DFT results

* (0001)-oriented β-Si$_{3}$N$_{4}$ with 6.0 NH$_{2}$ and 6.0 NH surface species per nm², band of the C-H stretch of CH3 bonded to N (the highest in wavenumber of 3 such; 3 modes per cell) at the reacting site after the step N-H* + Hf(NMe2)4 → N-Hf(NMe2)3* + HNMe2, computational cell 1.5 nm² in area: r2SCAN+rVV10 (remark: such values missed their lab check in r2SCAN+rVV10; the product may have lower forms) harmonic band position averaged over modes with intensities as weights 3078 cm⁻¹, anharmonic vibrational frequency in the Morse approximation 2949 cm⁻¹, harmonic frequency with H replaced by D 2273 cm⁻¹
* clean 2×1-reconstructed Si(001) surface, band of the antisymmetric Si-Cl stretch of Cl bonded to Si (one mode per cell) at the reacting site after the step SiH2Cl2(g) → SiHCl2* + H* (at the two atoms of one dimer (bare Si and bare C)), computational cell 2.4 nm² in area: r2SCAN+rVV10 (remark: the product may have lower forms) wave number (harmonic) 557 cm⁻¹
* β-gallia, vacancy–hydrogen defect pair ($\mathrm{V_{O}}$–$\mathrm{H_{i}}$), charge +1, at a 3-fold site of O, Cs symmetry, local vibrational mode: the only one, mainly a stretch of Ga-H: HSE06 at r2SCAN's lattice (remark: the H fills the vacancy) wave number within the harmonic approximation 1638 cm⁻¹
* HfO$_{2}$(-111) (monoclinic, hydroxylated, terminal OH 2.3/nm², bridging OH 2.3/nm²), band of the antisymmetric Mo-C stretch of C bonded to Mo and O (mixed with the skeletal bend at Mo bonded to five C and O; skeletal bend at C bonded to Mo and O; the lower in wavenumber of 2 such; one mode per cell) at the reacting site after the step Mo(CO)6 → Mo(CO)5* + CO, computational cell 1.3 nm² in area: rev-vdW-DF2 (remark: such values missed their lab check in r2SCAN+rVV10; the product may have lower forms) wave number (harmonic) 359 cm⁻¹